{"compound": "Li2VNbO6", "space_group": "Fm-3m, no. 225", "method": "DFT (r2SCAN)", "remark": "doubtful", "hole effective mass mh* harmonically averaged over directions [m_e]": 1.569}
{"compound": "Li2AgAlN2", "space_group": "Pmn21", "system": "at 12 GPa", "method": "SCAN", "hole effective mass mh* harmonically averaged over directions [m_e]": 1.524}